DFT results

We ran DFT-r2SCAN on HoFe4Al8 (I4/mmm) and found that its density is 5.32 g/cm³, its energy above competing phases is -28 meV/atom and its states at Fermi level is 0.47 per eV per atom.
We ran r2SCAN+rVV10 on RuO3 (Pm-3m) and found that its density is 4.85 g/cm³, its energy above competing phases is 201 meV/atom, its cohesive energy is 4.56 eV/atom and its states at Fermi level is 0.45 per eV per atom.
We ran DFT-r2SCAN on Hf4Ni5Sn4 (P-43m) and found that its density is 10.73 g/cm³, its energy above competing phases is 61 meV/atom, its cohesive energy is 5.33 eV/atom and its states at Fermi level is 0.31 per eV per atom.
When CoWO3(CO3) (P21/c) is calculated with r2SCAN+U+rVV10, the density is 6.21 g/cm³ and the energy above competing phases is 51 meV/atom.